{"compound": "Ba4Cu4SSe4Te", "space_group": "No. 2", "method": "r2SCAN", "remark": "doubtful", "hole eff. mass (directional harmonic avg.) [m_e]": 0.766}
{"compound": "Ca5Ge3O11", "space_group": "P-1", "method": "PBEsol", "theoretical largest Eg near the Fermi energy [eV]": 3.426, "theoretical energy separation between the highest filled and lowest empty states [eV]": 3.426}